| crystal | symmetry | system | theory | result |
|---|---|---|---|---|
| Pd4Al3Ge | R3, No. 146 | - | GGA-PBE | D(E) averaged from about 0.4 eV below to about 0.4 eV above E_F 0.206 states/eV per atom |
| CoPtNiAl3 | C2/m, No. 12 | - | r²SCAN | D(E) averaged from about 0.4 eV below to about 0.4 eV above E_F 0.314 states/eV per atom; near-E_F spin polarization -20.05 %; maximum atom-resolved spin moment 1.310 Bohr magnetons |
| hcp titanium | - | - | AM05 | D(E) averaged from about 0.4 eV below to about 0.4 eV above E_F 1.271 states/eV per atom |
| NbMoSe2Te2 | P3m1, No. 156 | - | GGA-PBE | D(E) averaged from about 0.4 eV below to about 0.4 eV above E_F 0.451 states/eV per atom |
| ZrN | P-3m1 | - | GGA-PBEsol | D(E) averaged from about 0.4 eV below to about 0.4 eV above E_F 0.361 states/eV per atom |
| TiS2 (titanium disulfide) | - | Al-for-Ti substitution in a sheet, 14.3% Al | GGA-PBEsol | D(E) averaged from about 0.4 eV below to about 0.4 eV above E_F 0.157 states/eV per atom |
| Ta3B4 | Immm, No. 71 | neutral B monovacancy (3-fold site), 35-atom cell | r²SCAN | D(E) averaged from about 0.4 eV below to about 0.4 eV above E_F 0.225 states/eV per atom |
| ZrAsP | Pmc21 | - | GGA-PBE | D(E) averaged from about 0.4 eV below to about 0.4 eV above E_F 0.180 states/eV per atom |
| TiNbCuAl5 | P4/mmm, No. 123 | Hf-for-Nb substitution, 1 in 4 | r²SCAN | D(E) averaged from about 0.4 eV below to about 0.4 eV above E_F 0.641 states/eV per atom |
| ordered Zr0.4Ti0.6N | R-3m, No. 166 | neutral interstitial H atom, 40-atom cell | GGA-PBEsol | D(E) averaged from about 0.4 eV below to about 0.4 eV above E_F 0.360 states/eV per atom |
| Ta3Nb2VN6 | P3, No. 143 | - | revPBE | D(E) averaged from about 0.4 eV below to about 0.4 eV above E_F 0.162 states/eV per atom |
| Sc4Co7Ge6 | Im-3m, No. 229 | neutral Ge monovacancy, 34-atom cell | LDA | D(E) averaged from about 0.4 eV below to about 0.4 eV above E_F 0.732 states/eV per atom |
| Hf2ZrAl | Pmm2 | - | r²SCAN+rVV10 | D(E) averaged from about 0.4 eV below to about 0.4 eV above E_F 0.833 states/eV per atom |
| RuB2 (ruthenium diboride) | Pmmn, No. 59 | neutral Ru monovacancy, 24-atom cell | LDA | D(E) averaged from about 0.4 eV below to about 0.4 eV above E_F 0.269 states/eV per atom |
| ordered Zr0.5Ti0.5N | Cmmm, No. 65 | - | LDA | D(E) averaged from about 0.4 eV below to about 0.4 eV above E_F 0.405 states/eV per atom |
| NiNbO4 | P2/c | - | GGA-PBEsol | D(E) averaged from about 0.4 eV below to about 0.4 eV above E_F 0.339 states/eV per atom; near-E_F spin polarization 67.15 %; maximum atom-resolved spin moment 0.727 Bohr magnetons |